Simulation summary

ordered CdS$_{0.5}$Se$_{0.5}$ (space group Cccm, orthorhombic) by SevenNet-0 (machine-learned potential) -> relative energy E$_{rel}$ (reference: I41/amd ordering) 1.654 meV/atom
Pb2STe (space group Fddd), I-4m2 order by RPA@r²SCAN -> relative energy E$_{rel}$ (reference: I41/amd ordering) -0.007 meV/atom